Calculated properties

- (001)-oriented In2Ra3O5I2 surface in No. 139: HSE06, with the vacuum from r2SCAN+rVV10 HSE06 ionisation potential (IP) 7.10 eV, hybrid-functional (HSE06) electron affinity at the most stable facet 5.00 eV